{"compound": "MgSc2TiO", "space_group": "P4/mmm, #123", "method": "RPA@r²SCAN", "E_form [eV atom⁻¹]": -1.18}
{"compound": "CaNi2As2", "space_group": "P4/nmm, #129", "method": "SevenNet-0 (machine-learned potential)", "E_form [eV atom⁻¹]": -0.68}
{"compound": "BaSrTl4Se4", "space_group": "P2/m, #10", "method": "DFT-LDA", "remark": "doubtful: it includes the strain energy of another functional's geometry", "E_form [eV atom⁻¹]": -1.00}
{"compound": "Rh2Ni", "space_group": "C2/m, #12", "method": "optPBE-vdW", "remark": "doubtful: it includes the strain energy of another functional's geometry", "E_form [eV atom⁻¹]": 0.05}
{"compound": "CBrN", "space_group": "P4/nmm, #129", "method": "r²SCAN+D3(BJ)", "E_form [eV atom⁻¹]": 0.39, "experimental value": "CBrN (Pmmn): formation enthalpy 33.58 kcal/mol, or 0.4854 eV/atom (298 K)"}
{"compound": "Pb2Ge3HgTe6", "space_group": "C2/m, #12", "method": "PET-OMAD-S (machine-learned potential)", "E_form [eV atom⁻¹]": -0.16}
{"compound": "Ta6V2Pt", "space_group": "Immm, #71", "method": "HSE06 hybrid DFT", "E_form [eV atom⁻¹]": -0.24}
{"compound": "SrAl2P2", "space_group": "P63/mmc, #194", "method": "DFT-LDA", "remark": "doubtful: it includes the strain energy of another functional's geometry", "E_form [eV atom⁻¹]": -0.75}
{"compound": "Hg4MnSe4Te", "space_group": "I-4, #82", "method": "BEEF-vdW", "remark": "doubtful: it includes the strain energy of another functional's geometry", "E_form [eV atom⁻¹]": -0.12}
{"compound": "ZrRuOsAl", "space_group": "F-43m, #216", "method": "DFT-LDA", "E_form [eV atom⁻¹]": -0.53}
{"compound": "WTiCrC3", "space_group": "P-6m2, #187", "system": "P-6m2 atomic arrangement with 14% mixed pairs", "method": "DFT (PBEsol)", "E_form [eV atom⁻¹]": -0.15}
{"compound": "SiSn", "space_group": "P63/mmc, #194", "method": "DFT (PBEsol)", "E_form [eV atom⁻¹]": 0.31}
{"compound": "Au4CuAg4", "space_group": "I-42m, #121", "method": "MACE-MPA-0 (machine-learned potential)", "E_form [eV atom⁻¹]": 0.07}
{"compound": "GaAlB2As4", "space_group": "Imm2", "method": "r2SCAN meta-GGA", "E_form [eV atom⁻¹]": -0.08}
{"compound": "Pd2AlGe", "space_group": "P21/c", "method": "PET-MAD-S 1.6 (machine-learned potential)", "E_form [eV atom⁻¹]": -0.59}
{"compound": "Sn7SSe4Te2", "space_group": "R-3m", "method": "MACE-MPA-0 (machine-learned potential)", "E_form [eV atom⁻¹]": -0.39}
{"compound": "SnPbC2", "space_group": "P3m1", "method": "rev-vdW-DF2", "E_form [eV atom⁻¹]": 1.18}
{"compound": "InAsO4", "space_group": "P21/c, #14", "method": "SevenNet-l3i5 (machine-learned potential)", "E_form [eV atom⁻¹]": -1.30, "experimental value": "InAsO4 (phase not stated): formation enthalpy -233.8 kcal/mol (298 K)"}
{"compound": "HfZrN2", "space_group": "P-6m2, #187", "system": "starting from the P-6m2 structure", "method": "vdW-DF2", "remark": "doubtful: it includes the strain energy of another functional's geometry", "E_form [eV atom⁻¹]": -1.79}
{"compound": "Ca2CdSeO6", "space_group": "Fm-3m, #225", "method": "BEEF-vdW", "E_form [eV atom⁻¹]": -1.62}
{"compound": "KCaNb2O6", "space_group": "Cmmm, #65", "method": "SevenNet-0 (machine-learned potential)", "E_form [eV atom⁻¹]": -2.62}
{"compound": "BaRuN3", "space_group": "Pmc21", "method": "DFT (PBEsol)", "E_form [eV atom⁻¹]": -0.32}
{"compound": "C2H6I5SeTa", "space_group": "Cmc21", "method": "DFT-LDA", "remark": "doubtful: it includes the strain energy of another functional's geometry", "E_form [eV atom⁻¹]": -0.43}
{"compound": "CaCrCoC2", "space_group": "I-4m2, #119", "method": "r2SCAN meta-GGA", "E_form [eV atom⁻¹]": -0.10}
{"compound": "Ca2CdZnSe4", "space_group": "I-42m", "method": "PET-OMat-S (machine-learned potential)", "E_form [eV atom⁻¹]": -1.18}
{"compound": "K2AgAuSe2", "space_group": "P-6m2, #187", "method": "HSE06 hybrid DFT", "E_form [eV atom⁻¹]": -0.77}
{"compound": "Ta8Ge", "space_group": "I4/mmm, #139", "method": "MS-B86bl", "E_form [eV atom⁻¹]": -0.06}
{"compound": "W2Se3Te", "space_group": "R3m, #160", "method": "HSE06 hybrid DFT", "remark": "doubtful: it includes the strain energy of another functional's geometry", "E_form [eV atom⁻¹]": -0.44}
{"compound": "MgY2Zn2Cd2", "space_group": "P-1, #2", "system": "P-1 atomic arrangement with 29% mixed pairs", "method": "HSE06 hybrid DFT", "remark": "doubtful: it includes the strain energy of another functional's geometry", "E_form [eV atom⁻¹]": -0.31}
{"compound": "FePt6Ag", "space_group": "P4/mmm, #123", "method": "rMS-RPBEl", "remark": "doubtful: it includes the strain energy of another functional's geometry", "E_form [eV atom⁻¹]": -0.13}
{"compound": "Cs2K2CdAsP", "space_group": "R-3m, #166", "system": "R-3m atomic arrangement with 0% mixed pairs", "method": "HSE06 hybrid DFT", "E_form [eV atom⁻¹]": -0.41}
{"compound": "RbIBr", "space_group": "Cm, #8", "method": "r2SCAN meta-GGA", "E_form [eV atom⁻¹]": -1.39}